Calculated properties

At the ωB97M-V without VV10//ωB97X-D3(BJ) level, gaseous Ir(dmae)2 (name: bis(2-dimethylaminoethoxo)iridium) (remark: not checked against measurements) shows a static isotropic electronic polarizability α_iso of 23.8 Å3.
According to r²SCAN+rVV10, SiCl4 adsorbed on fluorinated rutile SnO2(110), with 4.7 terminal F and 4.7 bridging F per nm² (coverage 0.78 per nm², intact) (remark: at best metastable, as a reacted form is lower in r2SCAN+rVV10) has a net QTAIM charge of the adsorbate of 0.04 e and a shift in the local vacuum level above the surface upon adsorption of -0.16 eV.